## ordered Sn0.5Si0.5Pb2 [No. 156], at p = 3 GPa
optB88-vdW results
D(E) averaged from about 0.4 eV below to about 0.4 eV above EF: 0.239 states/eV per atom

## HfVCo2Si2 [No. 26]
PBEsol results
D(E) averaged from about 0.4 eV below to about 0.4 eV above EF: 0.747 states/eV per atom

## MnZnPI [No. 8], (010) in-plane biaxial strain of +0.75%
PBE results
D(E) averaged from about 0.4 eV below to about 0.4 eV above EF: 0.170 states/eV per atom
maximum atom-resolved spin moment: 3.915 μ_B
ΔE vs. the undeformed cell: 0.337 meV/atom
average in-plane stress (tensile positive): 0.352 GPa

## Ca5Si3 [I4/mcm], on the lattice of La5Si3
PBEsol results
D(E) averaged from about 0.4 eV below to about 0.4 eV above EF: 0.435 states/eV per atom

## Ag3CuIn8 [No. 21], (001) in-plane biaxial strain of -4.5%
LDA results
remark: doubtful
D(E) averaged from about 0.4 eV below to about 0.4 eV above EF: 0.350 states/eV per atom

## MnFe2Ni9 [No. 65], (001) in-plane biaxial strain of -1.5%
PBEsol results
D(E) averaged from about 0.4 eV below to about 0.4 eV above EF: 0.842 states/eV per atom
spin polarization ratio near the Fermi energy: -32.32 %
maximum atom-resolved spin moment: 3.192 μ_B
ΔE vs. the undeformed cell: 4.288 meV/atom
average in-plane stress (tensile positive): -4.569 GPa

## NiCu2O4 [No. 88]
r2SCAN results
D(E) averaged from about 0.4 eV below to about 0.4 eV above EF: 0.489 states/eV per atom

## Nb2WMoS8 [No. 8], [001] axis strained uniaxially by -3%
LDA results
remark: doubtful
D(E) averaged from about 0.4 eV below to about 0.4 eV above EF: 0.448 states/eV per atom